First-principles data

clean Co(0001) surface, surface Co atom (bonded to H and 9 Co; level with the adsorbate-free surface's top heavy atom; one of 4 alike) beside reacted CoCp2 (split into C10H8Co (on Co) and 2 × H (on Co)), coverage 1.19 per nm² by RPBE ΔSCF on r2SCAN+rVV10 geometries (remark: its lab check passed, but had no case like this; its calibration, in a metal, may not carry over; other products may be lower; about the mean of a spin-split line) → cobalt 2p3/2 electron binding energy below the Fermi level after calibration against a single experimental peak 778.16 eV